PET-MAD-S 1.6 (machine-learned potential) predicts that HfN₂Zr [Pmma] (-1.2% biaxial strain in the (010) plane) has an E_strained − E_unstrained of 5.942 meV per atom and an average in-plane normal stress (+ tensile, − compressive) of -6.882 GPa.
CHGNet 0.3.0 (machine-learned potential) predicts that thortveitite-type In₂O₇Si₂ (+1% biaxial strain in the (001) plane) has an E_strained − E_unstrained of 1.209 meV per atom and an average in-plane normal stress (+ tensile, − compressive) of 1.579 GPa.
DFT-PBE predicts that Al₃AsNP [P3m1] (-2.4% biaxial strain in the (0001) plane, other dimensions held) has an E_strained − E_unstrained of 14.11 meV per atom and an average in-plane normal stress (+ tensile, − compressive) of -5.262 GPa.
PET-OMAD-S (machine-learned potential) predicts that wurtzite ZnSe [P63mc] (-2.4% biaxial strain in the (10-10) plane) has an E_strained − E_unstrained of 9.364 meV per atom and an average in-plane normal stress (+ tensile, − compressive) of -2.795 GPa.